Computed values

Co2Ni2PdSi10 (Imm2, no. 44) | PET-OMat-S (machine-learned potential) | S-wave velocity of the polycrystalline material 2.788 km/s | Debye characteristic temperature from elastic data 392.6 K
MgYAgAu (I4/mmm, no. 139) | r²SCAN | S-wave velocity of the polycrystalline material 1.922 km/s | Debye characteristic temperature from elastic data 233.7 K
Rh2Cu5NiPd4 (I4mm, no. 107) | PET-OMat-S (machine-learned potential) | S-wave velocity of the polycrystalline material 2.282 km/s | Debye characteristic temperature from elastic data 321.7 K
Hf4Zr4MoW3Ir4 (P-43m) | PET-MAD-S 1.6 (machine-learned potential) | S-wave velocity of the polycrystalline material 2.085 km/s | Debye characteristic temperature from elastic data 266.1 K
NbMoCr3C2 (Cm, no. 8) | r²SCAN | S-wave velocity of the polycrystalline material 4.105 km/s | Debye characteristic temperature from elastic data 619.3 K
Nb2Sn3Pb (Fdd2, no. 43) | PET-MAD-S 1.6 (machine-learned potential) | S-wave velocity of the polycrystalline material 2.317 km/s | Debye characteristic temperature from elastic data 270.4 K
Cd2Zn4S2TeSe3 (Cm, no. 8) | PET-MAD-S 1.6 (machine-learned potential) | S-wave velocity of the polycrystalline material 2.159 km/s | Debye characteristic temperature from elastic data 247.7 K
InAl3P2Sb2 (Cm, no. 8) | PBEsol | S-wave velocity of the polycrystalline material 2.832 km/s | Debye characteristic temperature from elastic data 317.7 K
FrAgSnCl4F2 (C2, no. 5) | PBEsol | S-wave velocity of the polycrystalline material 1.011 km/s | Debye characteristic temperature from elastic data 109.2 K
Ta6PdPt (Pm-3, no. 200) | MACE-MPA-0 (machine-learned potential) | S-wave velocity of the polycrystalline material 2.300 km/s | Debye characteristic temperature from elastic data 298.9 K
Cu2Fe2Co2SnGe3 (Pmm2) | r²SCAN (remark: doubtful) | S-wave velocity of the polycrystalline material 2.871 km/s | Debye characteristic temperature from elastic data 399.2 K
Mg3CdTe4 (Pm-3m) | PET-OMat-S (machine-learned potential) | S-wave velocity of the polycrystalline material 2.317 km/s | Debye characteristic temperature from elastic data 253.8 K
MnPd4Al5 (P4/mmm, no. 123) | PBEsol | S-wave velocity of the polycrystalline material 2.917 km/s | Debye characteristic temperature from elastic data 407.4 K
VZnPt7 (Imm2, no. 44) | MACE-MPA-0 (machine-learned potential) | S-wave velocity of the polycrystalline material 2.015 km/s | Debye characteristic temperature from elastic data 273.1 K
Cu21SiGe2 (Immm) | PET-MAD-S 1.6 (machine-learned potential) | S-wave velocity of the polycrystalline material 2.389 km/s | Debye characteristic temperature from elastic data 350.2 K
SnSi2N4 (P21/m, no. 11) | MACE-MPA-0 (machine-learned potential) | S-wave velocity of the polycrystalline material 3.747 km/s | Debye characteristic temperature from elastic data 538.1 K